DFT results

Formula, Space group, System, Theory, Remark, Result
amorphous InGaZnO₄ cooled from the melt at 3 K/ps, -, "In atom (bonded to 5 O at 2.04 to 2.37 Å), quenched sample no. 1, free of defects", HSE06 on r²SCAN geometries, "such values missed their lab check, which had only other elements; a learned potential made the glass", quadrupole coupling C_Q of ¹¹⁵In -341 MHz
wurtzite aluminum nitride, P6₃mc, "Mnᵢ, charge state +1, free-carrier scattering neglected, defect concentration 1 × 10²⁰ cm⁻³, directionally averaged", HSE06 (partly with r²SCAN force constants) + T-matrix and Boltzmann transport, the same calculation in r2SCAN missed its lab check on dopants that give free carriers; the defect's scattering is probably a little low, lattice thermal conductivity at 300 K (free paths limited by boundaries to 20 nm) 29.0 W/(m K); lattice thermal conductivity at 300 K (free paths limited by boundaries to 100 nm) 63.0 W/(m K); lattice thermal conductivity at 300 K (free paths limited by boundaries to 1000 nm) 114 W/(m K)
reaction Al(CH3)3(g) + 1/3 [CuI]3(g) → Cu(s) + Al(CH3)2I(g) + CH3(g), -, -, RPBE//rev-vdW-DF2, "this method missed its lab check, putting depositions too far uphill", electronic reaction energy 0.97 eV; reaction free energy with each gas at 1 bar (200 °C) 0.50 eV; reaction free energy with each gas at 1 bar (300 °C) 0.41 eV; reaction free energy with each gas at 1 bar (400 °C) 0.33 eV
a-HfO₂ slab with 6.7 surface OH per nm², -, "reaction O-H* + Ru(tmm)(CO)3 → O-Ru(CO)3(tmm·H)* (Ru(tmm)(CO)3 = tricarbonyl(trimethylenemethane)ruthenium) at a full inhibitor layer of acetylacetone (enol) (bound by Hacac + OH* → C5H7O2* + H2O; 3.3 per nm²), 1.19 nm² slab cell, gas phase at 10 Pa", transition-state theory on r²SCAN+rVV10, "not checked against measurements; a higher saddle may lie on the way; a surface atom is drawn up, over an unknown barrier; an unconfirmed saddle; one patch of a glass that a learned potential made; with estimated vibrations", log10 of the prefactor of the reaction from the adsorbed state in s⁻¹ (250 °C) 11.9; log10 of the rate constant of the reaction from the adsorbed state in s⁻¹ (250 °C) -17.0
tetragonal (P42/nmc) Hf0.5Zr0.5O2 with Y on 6.25% of the cation sites and compensating vacancies on 1.56% of the O sites, -, "clamped to the polar phase's (111) plane at 0% biaxial strain, in its own lowest orientation, one quasi-random Hf15Zr15Y2O63 cell", DFT-LDA, not checked against measurements, shortest edge of the pseudocubic cell 5.030 Å; middle edge of the pseudocubic cell 5.046 Å; longest edge of the pseudocubic cell 5.110 Å
antiparallel bilayer of MoSe2 on WSe2 sliding from AbA BaB to AbA CbC stacking, -, "atomic planes listed from the bottom, A/B/C for anions, layers strained to share one in-plane unit cell", rev-vdW-DF2, not checked against measurements, lattice constant 3.296 Å; change in the electrostatic potential step (vacuum above minus below) 0.8 mV; switchable 2D polarization (half the magnitude of the change in the vertical dipole per area) 0.004 pC/m
gaseous Sr(OH)2, -, -, PBE0-D3(BJ), -, Sr-O distance (centre to ligand) 2.152 Å; intrinsic atomic orbital charge on the central Sr 1.93 e; Bader charge on the central Sr 1.67 e
dizirconium silicide, I4/mcm, 0.2 at.% Si-rich, RPBE + transition-state theory with r²SCAN vibrations, the same calculation in r2SCAN missed its lab check on diffusion in compounds; a lower path may exist, Arrhenius activation energy at 300 °C of the net-transport (not tracer) diffusivity of whole formula units (along c) 3.61 eV; log10 of the net-transport (not tracer) diffusivity of whole formula units in cm²/s at 100 °C (along c) -52.6; log10 of the net-transport (not tracer) diffusivity of whole formula units in cm²/s at 300 °C (along c) -35.6; log10 of the net-transport (not tracer) diffusivity of whole formula units in cm²/s at 400 °C (along c) -30.8
non-crystalline Zn₂SiO₄, -, "reaction Si-O + H2O → Si-OH + H-O of one molecule with one Si-O bond, averaged over 3 representative bonds", PBE0-D3(BJ) on r²SCAN+rVV10 geometries, "barely checked against measurements; a learned potential made the glass; probably about 0.2 eV too low, to judge by coupled cluster on molecules; the search is unsure in glasses with a metal; at some sites the attacked bond doesn't fully break; at some sites it includes a lasting rearrangement of the glass", transition-state energy (relative to the free gas and the empty glass) 1.32 eV
amorphous Ga₂O₃ (a-Ga₂O₃), -, "Ga atom (neighbours O at 1.85, 1.86, 1.89, 1.95 and 2.31 Å; nearest metal Ga at 2.96 Å; 2.68 Å from the defect) at interstitial H (charge 0; as unbonded H; nearest metals Ga at 2.4 Å, Ga at 2.4 Å, Ga at 2.5 Å, Ga at 2.7 Å and Ga at 3.0 Å)", r2SCAN meta-GGA, a learned potential made the glass; this form is never the stable one in HSE06, net s spin on the atom (in its PAW sphere) -0.001 electrons; net p spin on the atom (in its PAW sphere) -0.002 electrons; net d spin on the atom (in its PAW sphere) 0.000 electrons
"Mo(110), with half a layer of O in threefold hollows (2×1)", -, "surface O atom (bonded to 3 Mo, and to Mo of the adsorbate; 0.1 Å above the adsorbate-free surface's top heavy atom) beside reacted Mo(C6H6)2 (split into C6H6Mo (on Mo and O) and C6H6 (with no bond to the surface)), coverage 0.89 per nm²", r²SCAN+rVV10, other products may be lower, shortest bond length O-Mo 2.06 Å; longest bond length O-Mo 2.16 Å; bond length O-Mo (to the adsorbate) 2.10 Å
the Σ37 (610)[001] symmetric tilt grain boundary in bcc W, -, -, r2SCAN meta-GGA, -, "radius of the largest interstitial hole, to the nearest nucleus 2.37 Å"
amorphous SiO₂ bearing 4.1 silicon-bound CH₃ groups per square nanometer, -, "C atom (in a molecule with no bond to the surface; bonded to H, 2 C and Zr; one of 5 alike) of intact adsorbed ZrCp(NMe2)3, θ = 0.69 nm⁻²", PBEsol ΔSCF on r²SCAN+rVV10 geometries, "not checked against measurements; one small patch, and a learned potential made the glass", "core-level C 1s binding-energy shift (relative to C bonded to H, 2 C and Zr in gaseous ZrCp(NMe2)3) -0.88 eV"
amorphous In-Ga-Zn oxide (In:Ga:Zn = 1:1:4), -, "In atom (bonded to 4 O; to 5 O without the defect; 2.41 Å from the defect) at an O vacancy (charge 0; the missing O was bonded to 1 In, 1 Ga and 2 Zn; nearest metals Ga at 1.6 Å, Zn at 1.7 Å, In at 2.4 Å, Zn at 2.6 Å and Zn at 3.3 Å)", r2SCAN meta-GGA, "such values missed their lab check, which had only other elements; a learned potential made the glass", quadrupole coupling C_Q of ¹¹⁵In -201 MHz; field-gradient asymmetry η 0.35
diamond cubic silicon, -, "Geᵢ, M_tot = 1 μ_B at q = +1, M_tot = 0 μ_B at q = 0, metastable state at q = 0", r2SCAN meta-GGA, one charge is never the lowest (negative U); this method missed its lab check, transition level above valence band (+1/0) 0.57 eV; transition level below conduction band (+1/0) 0.20 eV
surface reaction Me-amd(ads) + H₂O(ads) → HMe-amd(ads) + OH(ads) on Rh(111), -, "HMe-amd: N,N'-dimethylacetamidine, Me-amd: N,N'-dimethylacetamidinate", harmonic transition-state theory on rev-vdW-DF2, this method missed its lab check on barriers, "log10 of the forward rate constant in s⁻¹ (200 °C, per site at unit coverages) 9.1; log10 of the forward rate constant in s⁻¹ (300 °C, per site at unit coverages) 9.1; log10 of the forward rate constant in s⁻¹ (400 °C, per site at unit coverages) 9.2; log10 of the backward rate constant in s⁻¹ (300 °C, per site at unit coverages) 12.4"
gas-phase dissociative electron attachment e⁻ + Mo(NtBu)(NMe2)2 → Mo(NMe2)2⁻ + NtBu, -, -, PBE0-D3(BJ)//ωB97X-D3(BJ), not checked against measurements; the double hybrid and the other functionals disagree; a ground state's spin is unsure, thermochemical threshold energy at 0 K 4.03 eV
Hf₅CuPb₃, P6₃/mcm, r2SCAN lattice parameters and atomic positions, LAK + Boltzmann transport with a constant mean free path, the same calculation in r2SCAN missed its lab check; a component's sign depends on the scattering that is assumed; may not be converged; so anisotropic that a polycrystal's value can lie far from the mean, ordinary weak-field Hall coefficient at 295 K (negative if electron-like) (field along a) -1.67 ×10⁻¹⁰ m³/C; ordinary weak-field Hall coefficient at 295 K (negative if electron-like) (field along c) -2.69 ×10⁻¹⁰ m³/C; ordinary weak-field Hall coefficient at 295 K (negative if electron-like) (averaged over directions) -2.00 ×10⁻¹⁰ m³/C
hexafluoroacetylacetone (enol) adsorbed on bare monoclinic WO3(001), -, associative (non-dissociative) adsorption at 0.92 nm⁻², r²SCAN+rVV10, -, "shortest bond from adsorbate O to surface W 2.34 Å; shortest hydrogen bond (O-H···O, from the adsorbate's H to the acceptor) 1.65 Å; largest change in O-H bond length on adsorption -0.016 Å; largest change in C-C bond length on adsorption -0.010 Å"
4H-SiC substrate with its polar faces covered by nitrided SiO₂, -, Si atom (bonded to 1 H at 1.79 Å and 3 C at 1.84 to 1.85 Å; bonded to the added H; 5.9 Å into the 4H-SiC from the interface at the Si face (0001) of 4H-SiC) at interstitial H (charge +1; 4.5 Å into the 4H-SiC from the interface at the Si face (0001) of 4H-SiC) in a stack, PBEsol ΔSCF on HSE06 geometries, atoms' shifts narrowly missed their lab check; one small model of the interface; the frozen core made Si's shifts 12% too large in test molecules, core-level Si 2p binding-energy shift (relative to the same atom without the defect) 1.08 eV; initial-state part of the Si 2p shift (relative to the same atom without the defect) 1.15 eV; final-state (screening) part of the Si 2p shift (relative to the same atom without the defect) -0.07 eV
H-terminated Si₀.₅Ge₀.₅(100)-(2×1) (one H per dimer atom), -, "reaction Ge-H* + HfCl4 → Ge-HfCl3* + HCl, 1.22 nm² slab cell, gas phase at 10 Pa", transition-state theory on HSE06-D3(BJ)//r²SCAN+rVV10, r2SCAN+rVV10 missed its lab check on sticking probabilities; one random arrangement of the alloy; with estimated vibrations, "log10 of the net rate per site in s⁻¹, ignoring competing reactions (150 °C) -8.1; log10 of the net rate per site in s⁻¹, ignoring competing reactions (250 °C) -6.4; log10 of the net rate per site in s⁻¹, ignoring competing reactions (350 °C) -5.3; log10 of the net rate per site in s⁻¹, ignoring competing reactions (450 °C) -4.4"
ligand exchange [Co(H₂O)₆]²⁺ + C₆H₄NO₂⁻ ⇄ [Co(C₆H₄NO₂)(H₂O)₄]⁺ + 2 H₂O in aqueous medium, -, "ligand, in any protonation state: picolinate", PBE0-D3(BJ)/SMD//B3LYP-D4 with no outer waters, the same calculation in ωB97M-V/SMD missed its lab check; the method's mean absolute error on like measurements is 8.8 log units, log10 of the binding constant at 25 °C 13.8
isolated neutral Br–Cd atom pair, -, lowest-lying electronic state obtained, scalar-relativistic r²SCAN, -, highest occupied orbital energy (1.3 Å apart) -3.79 eV; highest occupied orbital energy (1.4 Å apart) -4.04 eV; highest occupied orbital energy (1.5 Å apart) -4.26 eV; highest occupied orbital energy (1.6 Å apart) -4.46 eV; highest occupied orbital energy (1.8 Å apart) -4.81 eV; highest occupied orbital energy (2 Å apart) -5.14 eV
amorphous Si₃N₄ with 4.3×10¹⁴ cm⁻² NH₂ and 4.3×10¹⁴ cm⁻² NH, -, "reaction Mo(CO)6 → MoC6O6(NH2)* (in which the surface's Si-N bond parts, with what it took from the surface in brackets) at a full inhibitor layer of acetylacetone (enol) (bound by Hacac + NH2* → C5H7O2* + NH3; 3.4 per nm²), less one molecule per cell,, 1.16 nm² slab cell, gas phase at 10 Pa", transition-state theory on HSE06-D3(BJ)//r²SCAN+rVV10, "not checked against measurements; an unconfirmed saddle; its edge-sharing tetrahedra may be unusually reactive; one patch of a glass that a learned potential made; the product can fall back, so it assumes a further step that takes 1 s; the slab has a lower form; with estimated vibrations", "log10 of the net rate per site in s⁻¹, ignoring competing reactions (150 °C) -16.4; log10 of the net rate per site in s⁻¹, ignoring competing reactions (250 °C) -15.8; log10 of the net rate per site in s⁻¹, ignoring competing reactions (350 °C) -15.4"
rock salt GaN with Mg on 8.33% of the cation sites and Hf on 8.33% of the cation sites, -, "stress-free, one quasi-random Ga40Mg4Hf4N48 cell", HSE06 on r²SCAN+rVV10 geometries, the same calculation in r2SCAN+rVV10 missed its lab check, energy relative to the wurtzite phase 681.6 meV per formula unit
reaction Ir(MeCp)(chd)* + O* → Ir(cyclo[CH2CHCHCHCHCH])(MeCp)* + OH* on Ir(111), -, "chd: 1,3-cyclohexadiene", harmonic transition-state theory on rev-vdW-DF2, this method missed its lab check on barriers, "log10 of the forward rate constant in s⁻¹ (200 °C, per site at unit coverages) 1.0; log10 of the forward rate constant in s⁻¹ (300 °C, per site at unit coverages) 3.3; log10 of the forward rate constant in s⁻¹ (400 °C, per site at unit coverages) 4.9; log10 of the backward rate constant in s⁻¹ (300 °C, per site at unit coverages) -17.8"
isolated neutral Co–Xe atom pair, -, "lowest potential curve found, separated-atom asymptote set to zero", scalar-relativistic PBE0, not checked against measurements, interaction energy (0.7 Å apart) 681.2 eV; interaction energy (0.8 Å apart) 419.2 eV; interaction energy (0.9 Å apart) 257.9 eV; interaction energy (1 Å apart) 158.9 eV; interaction energy (1.1 Å apart) 100.5 eV; interaction energy (1.2 Å apart) 65.85 eV
gas-phase reaction CuCp(CO) → CuCp + CO, -, -, r²SCAN-D4//PBE0-D3(BJ), this method missed its lab check, bond dissociation enthalpy at 298 K 257.9 kJ/mol
4H-SiC, P63mc, "interstitial H, 4H polytype, charge +1, atom: Si with 4 C at 1.86 to 1.96 Å, 3.0 Å from the defect", r2SCAN meta-GGA, -, Bader charge of Si (ground state) 2.74 e; change in the Bader charge of Si (from the perfect crystal) 0.00 e
niobium trialuminide, I4/mmm, "Alᵢ, Al-Al dumbbell on the Al site, approximately along ⟨001⟩, D0_22 structure", PBEsol + dilute-defect thermodynamics, not checked against measurements, effective (Arrhenius) formation energy at 300 °C (stoichiometric crystal) 3.78 eV; effective (Arrhenius) formation energy at 300 °C (0.2 at.% excess Al) 3.20 eV; effective (Arrhenius) formation energy at 300 °C (0.2 at.% excess Nb) 4.21 eV
SiO2 on Si(001) (model 3), -, O atom (bonded to 2 Si at 1.63 to 1.66 Å with an angle of 130°; 3.4 Å from the defect's centre; 0.8 Å into the amorphous SiO2 from the interface) at a Si dangling bond (backed by three Si) (charge 0; spin moment 1 μB; 0.9 Å into the Si from the interface) in a stack, PBEsol ΔSCF on HSE06 geometries, atoms' shifts narrowly missed their lab check; one small model of the interface, initial-state part of the O 1s shift (relative to the same atom without the defect) 0.01 eV; final-state (screening) part of the O 1s shift (relative to the same atom without the defect) -0.03 eV
gaseous WCl3⁻, -, "quintet, anion of: tungsten trichloride", ωB97X-D3(BJ), -, harmonic wavenumber (mode 1 of 6 in ascending order) 56 cm-1; harmonic wavenumber (mode 2 of 6 in ascending order) 75 cm-1; harmonic wavenumber (mode 3 of 6 in ascending order) 118 cm-1; harmonic wavenumber (mode 4 of 6 in ascending order) 316 cm-1; harmonic wavenumber (mode 5 of 6 in ascending order) 317 cm-1; harmonic wavenumber (mode 6 of 6 in ascending order) 331 cm-1